Simulation summary

silanol-terminated SiO2(101) in the α-cristobalite structure, αOH = 4.9 OH/nm² (single silanols only), reaction O-VO(OiPr)2* → O-VHO(OiPr)* + Me2C=O (β-hydride elimination; following O-H* + VO(OiPr)3 → O-VO(OiPr)2* + iPrOH; the grafted V is bonded to one O of the surface), 1.63 nm² cell; r2SCAN+rVV10; ZPVE correction to the activation barrier: -0.16 eV; ZPE contribution to the reaction energy, taken to the separated products: -0.22 eV
gas-phase formation of SiF3OCH2CH3 and HF from SiF4 and CH3CH2OH by protonolysis; ωB97X-D3(BJ); length of the new silicon–oxygen bond in the first reaction product: 1.60 Å; Mayer bond index for the Si-O bond formed in the first product: 1.30; q_Si (Hirshfeld, product 1): 0.64 e; distance between the newly bonded H and F atoms in the second product: 0.93 Å; Mayer's bond order for the new hydrogen-fluorine bond in the second-listed product: 0.97
amorphous 4:1:1 indium-gallium-zinc oxide, O atom (bonded to 4 In; 3.42 Å from the defect) at interstitial H (charge -1; as H on metal; nearest metals In at 1.8 Å, In at 3.1 Å, In at 3.4 Å, In at 3.5 Å and In at 3.5 Å); LAK on r2SCAN geometries (remark: such values missed their lab check; a learned potential made the glass; usually not the lowest form at this charge); ¹⁷O quadrupolar coupling constant C_Q: 3.30 MHz
gallium nitride, Mn_Ga-N_i pair, charge 0, spin 5/2, about C1 symmetry, nucleus: Ga with 4 N at 1.92 to 1.96 Å, 3.13 Å from the atom with the most spin; PBEsol on HSE06 geometries (remark: a state with opposed spins is lower; not HSE06's ground state; the isotropic part lacks core polarization); isotropic hf interaction constant a of ⁶⁹Ga: 15.0 MHz; b(⁶⁹Ga) (axial hf term, A∥ = a + 2b): 0.83 MHz
polar orthorhombic (Pca21) ZrO2 with Be on 3.12% of the cation sites and compensating vacancies on 1.56% of the O sites, clamped to the polar phase's (111) plane at +2% biaxial strain, in its own lowest orientation, one quasi-random Zr31BeO63 cell; PBEsol (remark: not checked against measurements); relative energy with respect to the ferroelectric Pca2_1 film: -0.2 meV per formula unit
clean Ir(111), surface Ir atom (bonded to H and 9 Ir; 0.1 Å above the adsorbate-free surface's top heavy atom) beside the adsorbed product of the step OH* → O* + H* (earlier: OH is adsorbed alone), coverage 0.98 per nm²; r2SCAN+rVV10 (remark: the product may have lower forms); Ir-H bond distance: 1.58 Å; shortest Ir–Ir bond: 2.68 Å; longest Ir–Ir bond length: 2.77 Å
Br-terminated Si(100)-(2×1) (one Br per dimer atom), one impact of a neutral 25 eV Xe atom, incident along the normal, on a line that passes 0.93 Å from Br 2.1 Å above the top and 0.70 Å from Si at the top, slab at 0 K, depths below the host's highest atom, negative above it; r2SCAN molecular dynamics (remark: one trajectory, not a mean); nearest-neighbor distance of the projectile at t = 1.3 fs: 4.23 Å; nearest-neighbor distance of the projectile at t = 11.6 fs: 3.62 Å; nearest-neighbor distance of the projectile at t = 22.3 fs: 3.00 Å; nearest-neighbor distance of the projectile at t = 33.3 fs: 2.43 Å; nearest-neighbor distance of the projectile at t = 45.7 fs: 2.06 Å; nearest-neighbor distance of the projectile at t = 48.7 fs: 2.06 Å
zinc-blende ZnS, N_S defect, net spin 1 μB at charge 0 and 0 μB at charge -1; HSE06; acceptor ionization energy (1-/0): 0.26 eV; trap depth Ec − Et (1-/0): 3.12 eV
vertically stacked bilayer of SnSSe over ZrSe2 (SnSSe ordered S-Sn-Se from below) in AbC CbA stacking, sites lettered from the bottom, anions in capitals, strained to a common lattice; r2SCAN+rVV10 (remark: not checked against measurements); total energy minus that of the AbC AcB-stacked structure: 80.46 meV per unit cell; interlayer spacing d (between the facing atomic planes): 3.723 Å; change in electrostatic potential from the bottom vacuum to the top vacuum: 379.7 mV
diamond(100)-2×1 with two F per surface dimer, one on each atom, etch step (*C)2(*CF)CF + F(g) → (*C)(*CF)CF2 + *C• (F• breaking the C-C back bond), 1.01 nm² cell; r2SCAN+rVV10; C-F separation at the saddle point (bond formed in the reaction): 1.76 Å; C-C distance at the transition state, a bond that the reaction breaks: 1.84 Å; lower bound on the imaginary frequency of the transition state: 294 cm^-1
B-niobium pentoxide, Pb_Nb defect; DD-RSH-CAM (remark: spin-orbit coupling matters here, and is left out; a charge may not be stable; this method missed its lab check); trap level Et − Ev (0/1+): 1.66 eV; donor ionization energy (0/1+): 3.15 eV; acceptor ionization energy (1-/0): 1.81 eV; trap depth Ec − Et (1-/0): 3.01 eV
F⁻ attack with NH4⁺ on the Ge-Ge bond of Ge(GeH3)2(OH)-GeH3 in aqueous solution (germanium cluster model), 3 further explicit waters, etchant at 1 mol/L, its parts already together, direct path with no adduct; LC-ωPBE-D3(BJ)/SMD//B3LYP-D4 (remark: this method missed its lab check; no saddle was found, so a constrained structure stands in for it); ΔG‡ of the first step (concerted Ge–F formation and Ge–Ge cleavage) measured from the separated reactants at 25 °C: 137.2 kJ mol⁻¹